{"compound": "dissociation step cyclo[C(CH₂CH₃)(SiH₃)CHCHCHCH]_ads → CpEt_ads + SiH₃_ads on the NiSi(111) slab with Ni and Si in its terminating layer", "method": "harmonic transition-state theory on optB88-vdW//rev-vdW-DF2", "remark": "the same calculation in rev-vdW-DF2 missed its lab check on barriers; a much lower path may exist; only an estimate, as no saddle converged", "log10 of the rate constant of the forward reaction in s⁻¹ at 200 °C": -0.4, "log10 of the rate constant of the forward reaction in s⁻¹ at 300 °C": 2.4, "log10 of the rate constant of the forward reaction in s⁻¹ at 400 °C": 4.4, "log10(k_rev/s⁻¹) at 300 °C, per site at unit coverages": -9.3, "log10 of the reactive sticking coefficient at 300 °C": -2.4}
{"compound": "the gas-phase dissociative electron attachment e⁻ + InHBr2 → InHBr⁻ + Br", "method": "CCSD(T)//ωB97X-D3(BJ)", "remark": "not checked against measurements", "thermochemical threshold at 0 K [eV]": 1.10}
{"compound": "O diffusion along the Σ3 (112)[1-10] symmetric tilt grain boundary in bcc Mo", "method": "r2SCAN meta-GGA", "remark": "this method missed its lab check", "interstitial O E_m ∥ [11̄0] [eV]": 1.03, "interstitial O E_m ∥ [111̄] [eV]": 1.34}
{"compound": "(100)-oriented silicon with a bare surface of tilted dimers in p(2×2) periodicity", "system": "etch step PF3(g) → F (on 1 Si) + PF2 (on 1 Si) (PF3 breaking its P-F bond), 1.18 nm² surface cell", "method": "RPBE//r2SCAN+rVV10", "remark": "not checked against measurements", "pre-reaction adsorption energy (negative = favorable) [eV]": -0.25, "ΔE (separated reactants → product) [eV]": -1.27, "reaction energy at the most favourable site found (product relative to separated reactants) [eV]": -1.22}
{"compound": "thermally activated atomic layer deposition of Ru on ruthenium (0001) from Ru(C₆H₆)(η⁴-1,3-cyclohexadiene), O₃ and H₂ dosed in that order", "system": "doses: 10 Pa for 2 s then 100 Pa for 10 s then 100 Pa for 10 s, with 5 s purges, chd: 1,3-cyclohexadiene", "method": "a mean-field microkinetic model on RPBE//rev-vdW-DF2 (worse than guessing on published processes)", "remark": "this model missed its lab check; depends on steps whose barriers are unknown; the model has no sink for the precursor's carbon, so any that stays limits growth; no growth of Ru, with solid RuO2 favoured; that may be false, as this functional puts deposition too far uphill", "net Ru loading per cycle at T = 100 °C [atoms/nm²]": 0.00}
{"compound": "amorphous SiO₂ with 4.1 OH/nm²", "system": "full inhibitor layer of hexanethiol (bound by HexSH + OH* → C6H13S* + H2O), 1.45 nm² periodic slab, molecular surface concentration 3.4 nm⁻²", "method": "ωB97M-V//r2SCAN+rVV10", "remark": "r2SCAN+rVV10 missed its lab check on layers' densities and losses; one patch of a glass that a learned potential made; the full layer is unfavourable at 200 °C and 100 Pa; the slab has a lower form; this layer may not form", "mean ΔE_r per molecule [eV]": 0.15, "reaction energy for returning the most weakly bound molecule to the layer [eV]": 0.18}
{"compound": "a free-standing (001) film of 10 cation layers cut from rutile (P42/mnm) TiO2", "system": "2×2 cell, with 2 NH3 taken up on each face per 84 Å² cell", "method": "r2SCAN+rVV10", "remark": "the same calculation in HSE06 missed its lab check; sensitive to the arrangement of H; the k-mesh can miss a band edge", "IP (bulk VBM, average of both sides) [eV]": 5.36}
{"compound": "amorphous HfO₂ with 6.7 OH groups/nm²", "system": "surface Hf atom (bonded to 6 O, and to O of the adsorbate; 2.3 Å below the adsorbate-free surface's top heavy atom; one of 2 alike) beside intact adsorbed MeCHO, adsorbed at an areal density of 0.84/nm²", "method": "PBEsol ΔSCF on r2SCAN+rVV10 geometries", "remark": "its lab check passed, but had no case like this; one small patch, and a learned potential made the glass; a bond of the surface opens; less sure for a transition metal in a compound", "hafnium 4f7/2 core-electron binding energy shift (ΔCEBE) from the same level in the substrate [eV]": 0.38}
{"compound": "amorphous In-Ga-Zn oxide (In:Ga:Zn = 2:1:1)", "system": "O atom (bonded to 3 In; 3.20 Å from the defect) at interstitial H (charge +1; as a hydroxyl; nearest metals In at 2.7 Å, In at 2.7 Å, In at 2.8 Å, In at 3.2 Å and Ga at 3.4 Å)", "method": "r2SCAN meta-GGA", "remark": "such values missed their lab check; a learned potential made the glass", "oxygen-17 quadrupolar coupling C_Q [MHz]": 3.78, "quadrupolar asymmetry parameter η_Q": 0.30}
{"compound": "amorphous Al2O3 with 7.2 OH per nm²", "system": "reaction O-H* + Ru(EtCp)2 → O-Ru(EtCp)* + EtCpH (Ru(EtCp)2 = bis(ethylcyclopentadienyl)ruthenium) at a full inhibitor layer of bis(dimethylamino)dimethylsilane (bound by SiMe2(NMe2)2 + H* → SiC4H12N* + C2H7N; 1.8 per nm²), less one molecule per cell,, 1.11 nm² cell, gas at 10 Pa", "method": "transition-state theory on rev-vdW-DF2//r2SCAN+rVV10", "remark": "not checked against measurements; an unconfirmed saddle; one patch of a glass that a learned potential made; the slab has a lower form; with estimated vibrations", "log10 of net reaction events per site per second at 150 °C, disregarding competing reactions": -13.9, "log10 of net reaction events per site per second at 250 °C, disregarding competing reactions": -11.1, "log10 of net reaction events per site per second at 350 °C, disregarding competing reactions": -9.6}
{"compound": "reactant complex (RC) of the protolysis ScBr₃(g) + HCOOH(g) → Sc(HCOO)Br₂(g) + HBr(g)", "system": "spin-zero state", "method": "ωB97X-D3(BJ)", "relative entropy at 298 K and 1 bar (vs. separated reactants) [J/(mol K)]": -159.5, "sum of Hirshfeld atomic charges Σq over the fragment from reactant 1 [e]": -0.23}
{"compound": "polar orthorhombic (Pca21) HfO2 with Y on 6.25% of the cation sites and compensating vacancies on 1.56% of the O sites", "system": "stress-free, one quasi-random Hf30Y2O63 cell", "method": "r2SCAN+rVV10", "average dynamical charge of Y, Born (transverse) [e]": 3.96, "average dynamical charge of Hf, Born (transverse) [e]": 5.17, "average dynamical charge of O, Born (transverse) [e]": -2.59}
{"compound": "the aqueous cleavage of the Si-N bond of Si(NH2)3-N(SiH3)2 (a cluster model of silicon nitride) by water (helped by NH4⁺)", "system": "3 further explicit waters, etchant at 1 mol/L, associative path", "method": "LC-ωPBE-D3(BJ)/SMD//B3LYP-D4", "remark": "this method missed its lab check; in ωB97M-V/SMD it lies below a neighboring minimum, so is no barrier from that side", "Gibbs free energy of TS5 (H transfer) relative to the separated reactants at 25 °C [kJ mol⁻¹]": 11.9}
{"compound": "non-crystalline InGaZnO₄", "system": "O atom (neighbours Ga at 1.86 Å (which has 5 O), In at 2.02 Å (6 O), In at 2.11 Å (6 O)), pristine, quenched model 6, 1 eV broadening, energies calibrated against the measured ZnO peak", "method": "LAK with a full core hole on r2SCAN geometries", "remark": "not checked against measurements; a learned potential made the glass", "σ_peak (O K-edge absorption, 1st of 2 peaks) [Mb]": 0.94, "absolute height of the 2nd of 2 peaks in the oxygen K-edge absorption spectrum [Mb]": 0.36}
{"compound": "4H-silicon carbide", "space_group": "P6₃mc", "system": "P_Si–Cᵢ, 4H polytype, charge +1, spin 1, on the hexagonal site of Si, about Cs symmetry, nucleus: C with 4 Si at 1.84 to 1.90 Å, 3.67 Å from the atom with the most spin, mean of 2 alike", "method": "HSE06 hybrid DFT", "isotropic ¹³C hyperfine coupling constant [MHz]": 13.8, "axial component b of the carbon-13 hyperfine tensor (A∥ = a + 2b) [MHz]": 1.68, "atomic spin population (Voronoi partitioning) [electrons]": 0.033, "integrated s spin density inside the atomic PAW sphere [electrons]": 0.004, "atomic p spin population ρ_p (PAW sphere) [electrons]": 0.015}
{"compound": "gas-phase reaction B(vinyl)3 → BH(vinyl)2 + C2H2", "method": "r2SCAN-D4//PBE0-D3(BJ)", "remark": "not checked against measurements", "reaction enthalpy change, ΔH_rxn (298 K) [kJ mol⁻¹]": 202.1}
{"compound": "the gas-phase ion-pair formation e⁻ + tBuCOOH → (CH3)2CC(O)OH⁺ (rearranged) + CH3⁻ + e⁻", "system": "parent molecule: pivalic acid", "method": "B2GP-PLYP-D3(BJ)//ωB97X-D3(BJ)", "remark": "not checked against measurements", "thermochemical threshold at 0 K [eV]": 10.38}
{"compound": "amorphous phase of In-Ga-Zn-O with 1:3:6 cation stoichiometry", "system": "O atom (bonded to 1 In, 1 Ga and 1 Zn; 3.23 Å from the defect) at an O vacancy (charge 0; the missing O was bonded to 1 In, 2 Ga and 1 Zn; nearest metals Ga at 1.6 Å, Ga at 1.7 Å, Zn at 1.8 Å, In at 2.8 Å and Ga at 3.2 Å)", "method": "LAK on r2SCAN geometries", "remark": "such values missed their lab check; a learned potential made the glass", "oxygen-17 quadrupolar coupling C_Q [MHz]": 5.47}
{"compound": "interstitial H near the interface of nitrided SiO2 on the polar faces of 4H-SiC", "system": "1.1 Å into the amorphous SiO2 from interface 1, the Si face, (0001), of 4H-SiC against nitrided SiO2, bonded to 1 C at charge +2, bonded to 1 Si at charge -1", "method": "r2SCAN meta-GGA", "remark": "one site in one model; shallow levels aren't counted", "stable charge state in the p-type limit (E_F at the top of the 4H-SiC valence band) [e]": 1, "stable charge state for E_F at the 4H-SiC conduction band minimum [e]": -1}
{"compound": "bixbyite indium oxide", "system": "Na_In defect, In site with C2 symmetry, neutral charge state, defect concentration 1 × 10²⁰ cm⁻³", "method": "PBEsol (partly with r2SCAN force constants) + T-matrix and Boltzmann transport", "remark": "the same calculation in r2SCAN missed its lab check", "average rate of phonon scattering by defects at 0.5 THz [ns⁻¹]": 0.13, "average rate of phonon scattering by defects at 1 THz [ns⁻¹]": 2.2, "average rate of phonon scattering by defects at 1.5 THz [ns⁻¹]": 13, "average rate of phonon scattering by defects at 2 THz [ns⁻¹]": 45, "average rate of phonon scattering by defects at 3 THz [ns⁻¹]": 71, "average rate of phonon scattering by defects at 4 THz [ns⁻¹]": 89}
{"compound": "SiH2(NMe2)2 adsorbed on bare Rh(111)", "system": "non-dissociative adsorption, θ = 1.01 nm⁻²", "method": "r2SCAN+rVV10", "remark": "at best metastable, as a reacted form is lower in r2SCAN+rVV10", "surface distortion energy [eV]": 0.02, "ΔE_def of the adsorbate [eV]": 0.15, "interaction energy of the deformed adsorbate and surface [eV]": -1.43, "E_ads,nl (nonlocal dispersion part of the adsorption energy) [eV]": -0.67}
{"compound": "gas-phase dissociative electron attachment e⁻ + EtCp → C5H4 (SMILES [C]1C=CC=C1) + C2H5⁻", "system": "parent molecule: ethylcyclopentadienyl radical", "method": "r2SCAN-D4//ωB97X-D3(BJ)", "remark": "not checked against measurements", "thermochemical threshold at 0 K [eV]": 4.54}
{"compound": "TiN(111), with a full layer of O in the places of the next N, after adsorbing 19.4 Cl per nm²", "system": "reaction Cl(g) → Cl(surface), 0.93 nm² surface cell", "method": "rev-vdW-DF2//r2SCAN+rVV10", "remark": "not checked against measurements; a rebuilt layer, which a real surface needn't reach", "ΔE_r averaged over coverage from 0 to this value [eV]": -2.48}
{"compound": "the gas-phase dissociative ionization e⁻ + GeMe3(OSiH3) → GeMe2(OSiH3) + CH3⁺ + 2 e⁻", "method": "ωB97M-V//ωB97X-D3(BJ)", "remark": "not checked against measurements", "thermochemical threshold at 0 K [eV]": 13.18}